First-principles data

DFT-HSE06 predicts that an interstitial Ir atom (Ir$_{i}$) in sapphire (Al$_2$O$_3$) (charge +2, spin 1/2, about Ci symmetry, nucleus: Al with 6 O at 1.82 to 2.08 Å, 2.87 Å from the atom with the most spin, mean of 2 alike) has a ²⁷Al C$_Q$ of -2.41 MHz, an EFG asymmetry parameter η of 0.64, a site spin magnetisation (Voronoi-cell integration) of -0.002 electrons and an integrated p spin density inside the atomic PAW sphere of -0.001 electrons. PBEsol on HSE06 geometries gives Sn replacing Al (Sn$_{Al}$) in 2H-AlN (charge 0, spin 1/2, about Cs symmetry, nucleus: Al with 4 N at 1.89 to 1.90 Å, 5.22 Å from the atom with the most spin) (remark: this charge is never the stable one) a ²⁷Al C$_Q$ of 1.76 MHz and a site spin magnetisation (Voronoi-cell integration) of 0.003 electrons.